Simulation summary

| compound | space group | functional | remark | result |
|---|---|---|---|---|
| BaAl2As2 | P21/c | r2SCAN with spin–orbit coupling | The undoped crystal's own electrons and holes change the coefficient by 10 μV/K or more up to 10¹⁸ per cm³ at 900 K, and the second set's often at heavier doping and lower temperature too. Those values hang on the gap, and on giving electrons and holes the same relaxation time. r2SCAN usually makes a gap too narrow. HSE06 gives these bands a gap of 1.51 eV | intrinsic charge-carrier density (ni, 600 K) 5.6e+14 cm⁻³; intrinsic charge-carrier density (ni, 900 K) 8e+16 cm⁻³ |
| Mg5ZnN4 | Pmmn | r2SCAN with spin–orbit coupling | - | intrinsic charge-carrier density (ni, 900 K) 1.1e+16 cm⁻³ |
| Sb4Te3 | R-3m | HSE06 with spin–orbit coupling | - | intrinsic charge-carrier density (ni, 300 K) 1.1e+18 cm⁻³; intrinsic charge-carrier density (ni, 600 K) 1.3e+19 cm⁻³; intrinsic charge-carrier density (ni, 900 K) 4.3e+19 cm⁻³ |
| Sr6N2Te3 | I4/mmm | HSE06 with spin–orbit coupling | - | intrinsic charge-carrier density (ni, 900 K) 1.1e+16 cm⁻³ |
| Sc3GaC | Pm-3m | r2SCAN with spin–orbit coupling | The undoped crystal's own electrons and holes change the coefficient by 10 μV/K or more up to 10²⁰ per cm³ at 300 K, up to 10²⁰ at 600 K and up to 10²¹ at 900 K, and the second set's often at heavier doping and lower temperature too. Those values, of which some even have their sign reversed, hang on the overlap, and on giving electrons and holes the same relaxation time. r2SCAN can close a real gap. HSE06 gives these bands no gap | intrinsic charge-carrier density (ni, 300 K) 8.5e+19 cm⁻³; intrinsic charge-carrier density (ni, 600 K) 1.6e+20 cm⁻³; intrinsic charge-carrier density (ni, 900 K) 2.9e+20 cm⁻³ |
| BiInS2 | C2/c | r2SCAN with spin–orbit coupling | The undoped crystal's own electrons and holes change the coefficient by 10 μV/K or more up to 10²¹ per cm³ at 300 K, up to 10²¹ at 600 K and up to 10²¹ at 900 K, and the second set's often at heavier doping and lower temperature too. Those values, of which some even have their sign reversed, hang on the overlap, and on giving electrons and holes the same relaxation time. r2SCAN can close a real gap. HSE06 gives these bands no gap | intrinsic charge-carrier density (ni, 300 K) 3.1e+21 cm⁻³; intrinsic charge-carrier density (ni, 600 K) 3.1e+21 cm⁻³; intrinsic charge-carrier density (ni, 900 K) 3.1e+21 cm⁻³ |
| C15b Laves phase MgCu4Sn | - | HSE06 with spin–orbit coupling | - | intrinsic charge-carrier density (ni, 300 K) 1.6e+21 cm⁻³; intrinsic charge-carrier density (ni, 600 K) 1.6e+21 cm⁻³; intrinsic charge-carrier density (ni, 900 K) 1.6e+21 cm⁻³ |
| Al5Sb3Te3 | Pmm2 | HSE06 with spin–orbit coupling | - | intrinsic charge-carrier density (ni, 900 K) 1.3e+16 cm⁻³ |
| SnS | Cmcm | r2SCAN with spin–orbit coupling | The undoped crystal's own electrons and holes change the coefficient by 10 μV/K or more up to 10¹⁹ per cm³ at 900 K, and the second set's often at heavier doping and lower temperature too. Those values hang on the gap, and on giving electrons and holes the same relaxation time. r2SCAN usually makes a gap too narrow. HSE06 gives these bands a gap of 1.31 eV | intrinsic charge-carrier density (ni, 600 K) 1.6e+16 cm⁻³; intrinsic charge-carrier density (ni, 900 K) 5.2e+17 cm⁻³ |
| Na3As | P6_3/mmc | r2SCAN with spin–orbit coupling | The undoped crystal's own electrons and holes change the coefficient by 10 μV/K or more up to 10¹⁸ per cm³ at 600 K and up to 10¹⁹ at 900 K, and the second set's often at heavier doping and lower temperature too. Those values, of which some even have their sign reversed, hang on the gap, and on giving electrons and holes the same relaxation time. r2SCAN usually makes a gap too narrow. HSE06 gives these bands a gap of 0.66 eV | intrinsic charge-carrier density (ni, 600 K) 6.7e+16 cm⁻³; intrinsic charge-carrier density (ni, 900 K) 1e+18 cm⁻³ |
| Sb3SeS3 | P-1 | r2SCAN with spin–orbit coupling | The undoped crystal's own electrons and holes change the coefficient by 10 μV/K or more up to 10²¹ per cm³ at 300 K, up to 10²¹ at 600 K and up to 10²¹ at 900 K, and the second set's often at heavier doping and lower temperature too. Those values, of which some even have their sign reversed, hang on the overlap, and on giving electrons and holes the same relaxation time. r2SCAN can close a real gap. HSE06 gives these bands no gap | intrinsic charge-carrier density (ni, 300 K) 2.2e+21 cm⁻³; intrinsic charge-carrier density (ni, 600 K) 2.2e+21 cm⁻³; intrinsic charge-carrier density (ni, 900 K) 2.1e+21 cm⁻³ |
| Nb2O3 | C2/c | HSE06 with spin–orbit coupling | - | intrinsic charge-carrier density (ni, 300 K) 7.7e+20 cm⁻³; intrinsic charge-carrier density (ni, 600 K) 8.3e+20 cm⁻³; intrinsic charge-carrier density (ni, 900 K) 9.4e+20 cm⁻³ |
| Ag2O3 | Fdd2 | HSE06 with spin–orbit coupling | - | intrinsic charge-carrier density (ni, 900 K) 1.2e+16 cm⁻³ |
| CuHg2AlS4 | I-4 | r2SCAN with spin–orbit coupling | The undoped crystal's own electrons and holes change the coefficient by 10 μV/K or more up to 10¹⁹ per cm³ at 600 K and up to 10²⁰ at 900 K, and the second set's often at heavier doping and lower temperature too. Those values, of which some even have their sign reversed, hang on the gap, and on giving electrons and holes the same relaxation time. r2SCAN usually makes a gap too narrow. HSE06 gives these bands a gap of 1.33 eV | intrinsic charge-carrier density (ni, 300 K) 7.6e+14 cm⁻³; intrinsic charge-carrier density (ni, 600 K) 3e+17 cm⁻³; intrinsic charge-carrier density (ni, 900 K) 3.1e+18 cm⁻³ |
| NaGe3P3 | Pmc2_1 | r2SCAN with spin–orbit coupling | - | intrinsic charge-carrier density (ni, 900 K) 1.9e+16 cm⁻³ |
| Cu2InAlTe4 | I-4 | HSE06 with spin–orbit coupling | - | intrinsic charge-carrier density (ni, 900 K) 1.1e+16 cm⁻³ |
| delafossite AgGaO2 | R-3m | r2SCAN with spin–orbit coupling | The undoped crystal's own electrons and holes change the coefficient by 10 μV/K or more up to 10¹⁸ per cm³ at 900 K, and the second set's often at heavier doping and lower temperature too. Those values hang on the gap, and on giving electrons and holes the same relaxation time. r2SCAN usually makes a gap too narrow. HSE06 gives these bands a gap of 2.01 eV | intrinsic charge-carrier density (ni, 600 K) 3.3e+15 cm⁻³; intrinsic charge-carrier density (ni, 900 K) 2e+17 cm⁻³ |
| MoAl5 | P6_322 | r2SCAN with spin–orbit coupling | The undoped crystal's own electrons and holes change the coefficient by 10 μV/K or more up to 10²¹ per cm³ at 300 K, up to 10²¹ at 600 K and up to 10²¹ at 900 K, and the second set's often at heavier doping and lower temperature too. Those values, of which some even have their sign reversed, hang on the overlap, and on giving electrons and holes the same relaxation time. HSE06 gives these bands no gap | intrinsic charge-carrier density (ni, 300 K) 2.8e+21 cm⁻³; intrinsic charge-carrier density (ni, 600 K) 2.8e+21 cm⁻³; intrinsic charge-carrier density (ni, 900 K) 2.8e+21 cm⁻³ |
| SnIrS | P2_1/c | HSE06 with spin–orbit coupling | - | intrinsic charge-carrier density (ni, 600 K) 5.1e+16 cm⁻³; intrinsic charge-carrier density (ni, 900 K) 1.1e+18 cm⁻³ |
| Ag2AsPSe4 | P1 | r2SCAN with spin–orbit coupling | - | intrinsic charge-carrier density (ni, 900 K) 1.4e+16 cm⁻³ |
| Bi4TeS5 | C2/m | HSE06 with spin–orbit coupling | - | intrinsic charge-carrier density (ni, 300 K) 1.4e+16 cm⁻³; intrinsic charge-carrier density (ni, 600 K) 1.7e+18 cm⁻³; intrinsic charge-carrier density (ni, 900 K) 1.1e+19 cm⁻³ |
| AgBi2RhO6 | R3 | r2SCAN with spin–orbit coupling | The undoped crystal's own electrons and holes change the coefficient by 10 μV/K or more up to 10¹⁹ per cm³ at 300 K, up to 10²⁰ at 600 K and up to 10²¹ at 900 K, and the second set's often at heavier doping and lower temperature too. Those values, of which some even have their sign reversed, hang on the gap, and on giving electrons and holes the same relaxation time. r2SCAN usually makes a gap too narrow. HSE06 gives these bands a gap of 0.86 eV | intrinsic charge-carrier density (ni, 300 K) 1.2e+18 cm⁻³; intrinsic charge-carrier density (ni, 600 K) 3.9e+19 cm⁻³; intrinsic charge-carrier density (ni, 900 K) 1.6e+20 cm⁻³ |
| CaSb2Te4 | R-3m | r2SCAN with spin–orbit coupling | The undoped crystal's own electrons and holes change the coefficient by 10 μV/K or more up to 10¹⁸ per cm³ at 600 K and up to 10¹⁹ at 900 K, and the second set's often at heavier doping and lower temperature too. Those values, of which some even have their sign reversed, hang on the gap, and on giving electrons and holes the same relaxation time. r2SCAN usually makes a gap too narrow. HSE06 gives these bands a gap of 0.53 eV | intrinsic charge-carrier density (ni, 300 K) 3.2e+15 cm⁻³; intrinsic charge-carrier density (ni, 600 K) 4.6e+17 cm⁻³; intrinsic charge-carrier density (ni, 900 K) 3.9e+18 cm⁻³ |
| Cd3SiO5 | P4/nmm | r2SCAN with spin–orbit coupling | - | intrinsic charge-carrier density (ni, 900 K) 7.9e+15 cm⁻³ |